Si dangling bond back-bonded to two Si and one O near the SiO₂/Si(001) interface (1.2 Å into the Si from interface 1, total charge 0, reaction: Si• + NH3 → Si-NH2 + H) was studied in HISS (remark: one path at one site in one model; the released atom ends up bonded, not free; an end point may not be fully relaxed; more than one step, with one saddle converged; not checked against measurements), where its energy of the transition state with respect to the neutral dangling bond plus free NH₃ equals 0.46 eV.

Within ωB97M-V//ωB97X-D3(BJ), gaseous GaF2(SMe2) (name: (dimethyl sulfide)difluorogallium) (remark: not checked against measurements) is found to have an AIE of 6.86 eV.

Within harmonic transition-state theory on optB88-vdW//rev-vdW-DF2, the reaction NbF3* → NbF2* + F* on Si-terminated NbSi2(10-12) (remark: the same calculation in rev-vdW-DF2 missed its lab check on barriers; the surface itself rearranges; no saddle, as the path falls straight to the products) is found to have a log10(k_1/s⁻¹), forward step, T = 200 °C of 11.3, a log10(k_1/s⁻¹), forward step, T = 300 °C of 11.6, a log10(k_1/s⁻¹), forward step, T = 400 °C of 11.7 and a log10 of the reverse rate coefficient in s⁻¹ per surface site at 300 °C, for unit coverages of the reacting species of 10.0.

Within r²SCAN+rVV10, the band of the bend of SiH bonded to three Si (6 modes per cell) at the reacting site after the step SiH2Cl2(g) → SiHCl2* + H* (at two bonded surface atoms (bare Si and bare Si)) on otherwise hydrogen-terminated Si(110) surface (1.3 nm² cell) (remark: the product may have lower forms) is found to have an ω_harm (lowest mode of the band) of 615 1/cm and a position of the band's highest-lying mode in the harmonic approximation of 651 1/cm.

Within B2GP-PLYP-D3(BJ)//ωB97X-D3(BJ), the gas-phase dissociative electron attachment e⁻ + CCl3O → CCl3 + O⁻ (parent molecule: trichloromethoxy radical) (remark: not checked against measurements) is found to have an E_th (thermochemical, 0 K) of 2.10 eV.

A surface O atom (bonded to 2 Hf, and to Ru of the adsorbate; 0.7 Å below the adsorbate-free surface's top heavy atom) beside the adsorbed product of the step O-H* + Ru(EtCp)(dmpd) → O-Ru(EtCp)* + Hdmpd (dmpd = 2,4-dimethylpentadienyl) on hydroxylated monoclinic HfO₂ (1̄11) facet with 2.3 terminal OH and 2.3 μ-OH groups per nm² (coverage 0.76 per nm²) was studied in r²SCAN+rVV10 (remark: the product may have lower forms), where its minimum bond distance r_min(O–Hf) equals 1.99 Å, its largest bond length d(O–Hf) equals 2.10 Å and its O–Ru bond length to the adsorbate equals 2.16 Å.

wurtzite Al0.75Sc0.25N with P on 8.33% of the anion sites (stress-free, one quasi-random Al36Sc12P4N44 cell) was studied in r²SCAN+rVV10 (remark: not checked against measurements), where its unit-cell dimension a equals 3.290 Å and its cell length c equals 5.038 Å.

Within HSE06-D3(BJ)//r²SCAN+rVV10 with a CCSD(T) cluster correction, the etch step (*N)SiF3 + H2O(g) → *NH + SiF3(OH)(g) (H2O breaking the last Si-N back bond; once the site has reacted with 2 HF) on β-Si₃N₄(0001) slab capped with 6.0 OH/nm² and 6.0 NH/nm² (1.50 nm² cell) (remark: r2SCAN+rVV10 missed its lab check on barriers; the surface is metastable, as it has a lower form) is found to have an intrinsic activation barrier (referenced to the adsorbed reactants) of 1.71 eV, a ΔE‡ measured from the separated reactants of 1.16 eV and a backward barrier from the surface-bound products of 2.25 eV.

Within HISS, interstitial Ir in α-quartz silica (net spin 1 μB at charge +2 and 2 μB at charge +1, in a metastable form at charge +1) (remark: a lower electronic state was found; such values missed their lab check) is found to have a vertical emission energy for radiative capture of an electron by the defect in charge state +2 of 3.56 eV, an E_opt (vertical), electron photoionization to the conduction band from charge +1 of 7.26 eV, an E_em^vert (h⁺ capture, initial q = +1) of 1.72 eV and a vertical photoionisation energy for hole release from charge state +2 of 5.41 eV.

Within optB88-vdW//rev-vdW-DF2, adsorbed H₂ on Si-terminated tetragonal WSi₂(112) (remark: the same calculation in rev-vdW-DF2 missed its lab check on binding energies) is found to have a Gibbs free energy change on adsorption (harmonic) at 200 °C and 10 Pa of 0.60 eV, a Gibbs free energy change on adsorption (harmonic) at 300 °C and 10 Pa of 0.73 eV and a Gibbs free energy change on adsorption (harmonic) at 400 °C and 10 Pa of 0.85 eV.

gaseous Ge(vinyl)4⁺ (doublet, rearranged, cation of: tetravinylgermane) was studied in ωB97X-D3(BJ), where its shortest germanium–carbon distance equals 1.893 Å.

interstitial O in amorphous In-Ga-O with an In/Ga atomic ratio of 1/2 (at a site where it rests at charge 0 as a peroxide ion, with O bonded to Ga at 1.91 Å, Ga at 1.94 Å, and O bonded to Ga at 1.99 Å, Ga at 2.03 Å) was studied in DD-PBE0 (remark: a learned potential made the glass; not checked against measurements, and a related check on crystals missed; a single hole may be bound too weakly; one site in one model), where its (0/−) acceptor level below the conduction band equals 0.96 eV, its (−/2−) double acceptor level below the conduction band equals 1.92 eV, its (0/−) acceptor level above the valence band equals 3.04 eV and its (−/2−) double acceptor level above the valence band equals 2.08 eV.

the gas-phase reaction Al(iPr)3 + NH3 → Al(iPr)2(NH2) + C3H8 was studied in transition-state theory on CCSD(T)//PBE0-D3(BJ) (remark: not checked against measurements; the barrier from the reactants' complex may be much higher), where its log10 of the pseudo-first-order rate constant in s⁻¹ at 100 Pa of co-reactant and 200 °C equals 0.9, its log10 of the pseudo-first-order rate constant in s⁻¹ at 100 Pa of co-reactant and 300 °C equals 1.1 and its log10 of the pseudo-first-order rate constant in s⁻¹ at 100 Pa of co-reactant and 400 °C equals 1.2.

The 11 non-hydroxyl O atoms (those within 4 Å of the defect) at interstitial H (charge -1; as a hydroxyl; nearest metals Ga at 2.7 Å, In at 2.7 Å, In at 2.8 Å, In at 2.9 Å and In at 3.1 Å) in amorphous phase of In-Ga-Zn-O with 2:2:1 cation stoichiometry was studied in r2SCAN (remark: not checked against measurements; a learned potential made the glass; metals trap two of the electrons, and in HSE06 such forms are almost never as stable as charge +1; without the cell's charged background, about 0.2 eV higher per unit of positive charge), where its site-averaged initial-state O 1s CLBE shift relative to the same sites without the defect equals 0.06 eV.

the gas-phase reaction Mo(OMe)5 → Mo(OMe)4 + OMe was studied in a collision-limit estimate on CCSD(T)//PBE0-D3(BJ) (remark: not checked against measurements; a ground state's spin is unsure), where its log10 of the upper-bound first-order rate constant (s⁻¹) in the high-pressure limit at 200 °C equals -16.0, its log10 of the upper-bound first-order rate constant (s⁻¹) in the high-pressure limit at 300 °C equals -10.1 and its log10 of the upper-bound first-order rate constant (s⁻¹) in the high-pressure limit at 400 °C equals -6.0.

Within r²SCAN-D4//ωB97X-D3(BJ), the gas-phase dissociative electron attachment e⁻ + Cu(acac)(PH3) → Cu(acac)⁻ + PH3 (acac: acetylacetonato) (remark: not checked against measurements) is found to have an E_th (thermochemical, 0 K) of 1.16 eV.

An Au-on-Ga substitution in monoclinic gallium oxide (charge 0, on the Ga site with 6 O at 1.94 to 2.07 Å) was studied in r2SCAN, where its mean Bader charge per atom for 3 O atoms lying 2.0 Å from the defect center equals -1.13 e, its Bader partial charge q on one oxygen atom lying 2.1 Å from the defect center equals -1.15 e, its mean Bader charge per atom for 2 O atoms lying 2.5 Å from the defect center equals -1.28 e, its mean Bader charge per atom for 3 Ga atoms lying 3.1 Å from the defect center equals 1.99 e, its Bader partial charge q on one gallium atom lying 3.2 Å from the defect center equals 2.00 e and its mean Bader charge per atom for 2 Ga atoms lying 3.3 Å from the defect center equals 1.91 e.

ZnEt2 adsorbed on Si0.5Ge0.5(100), with OH on each dimer's Si and H on its Ge, on alternate sides of the row (coverage 0.82 per nm², reacted: split into ZnC2H5 (on Ge and O) and C2H5 (on Si), 1 Zn-C bond opened) was studied in ωB97M-V//r²SCAN+rVV10 (remark: not checked against measurements; one random arrangement of the alloy; other products may be lower), where its ΔE_ads, reactive, from the gas phase (exothermic < 0) equals -1.50 eV.

Al-terminated RuAl(100) slab carrying adsorbed Ru(CH₃NC(CH₃)NCH₂) was studied in RPBE//rev-vdW-DF2 (remark: the same calculation in rev-vdW-DF2 missed its lab check), where its ΔE_form (ref. Ru(s), CH₄(g), NH₃(g), H₂(g)) equals 5.61 eV.

Within PBE0-D3(BJ)//ωB97X-D3(BJ), the reaction MoF₄(OH)(g) + e⁻ → MoF₄⁺(g) + OH⁻(g) + e⁻ (remark: not checked against measurements) is found to have an E_th (thermochemical, 0 K) of 11.17 eV.

Within RPBE, an adatom of silicon on the (010)-oriented surface of CrB-type CaSi terminated by calcium atoms (ideal cut, lowest-energy termination) (remark: the same calculation in r2SCAN missed its lab check on pure metals' adatoms) is found to have an activation energy for migration along [001] of 1.16 eV, a ΔE_f + ΔE_m for diffusive transport along [001], stoichiometric crystal at 300 °C of 1.58 eV, an E_m⊥, migration barrier perpendicular to the [001] direction of 1.36 eV and a ΔE_f + ΔE_m for diffusive transport perpendicular to [001], stoichiometric crystal at 300 °C of 1.79 eV.

Within r²SCAN-D4//ωB97X-D3(BJ), the gas-phase dissociation TiMeCl3 → TiCl3 + CH3 (remark: not checked against measurements) is found to have a dissociation energy at 0 K of 2.29 eV.

Within r²SCAN with a full core hole, an O atom (neighbours Ga at 1.86 Å (which has 4 O), Zn at 1.96 Å (4 O), In at 2.15 Å (5 O), Zn at 2.29 Å (4 O); 2.83 Å from the defect) at an O vacancy (charge +2; the missing O was bonded to 1 In, 1 Ga and 2 Zn; nearest metals In at 2.2 Å, Zn at 2.6 Å, Zn at 2.8 Å, Ga at 2.9 Å and Zn at 3.0 Å) in amorphous phase of In-Ga-Zn-O with 5:1:6 cation stoichiometry (1 eV broadening, energy scale calibrated to ZnO's measured peak) (remark: such values missed their lab check; a learned potential made the glass; the structure isn't a minimum in HSE06) is found to have an O K-edge XANES onset energy at σ = 0.25 Mb of 531.67 eV, a normalized first moment of the O K-edge XAS spectrum over 528–548 eV of 538.45 eV, an energy of the 1st of 3 peaks in the oxygen K-edge X-ray absorption spectrum of 535.5 eV, a photon energy of O K-edge absorption peak 2 of 3 of 537.4 eV and an oxygen K-edge NEXAFS peak position (3rd peak out of 3) of 543.4 eV.

Within ωB97M-V/SMD//B3LYP-D4, the first transition state in the aqueous cleavage of the Si-O bond of Si(OH)3-OSiH3 (a cluster model of SiO2) by water (helped by acetic acid) (3 further explicit waters, etchant at 1 mol/L, associative path; at this point: Si-O forms) is found to have a WBI of the Si–O bond to the leaving group of 0.68, an intrinsic atomic orbital (IAO) charge on the Si center of 1.91 e, an IAO charge on the leaving O of -1.03 e and a Wiberg bond index of the forming Si–O bond of 0.19.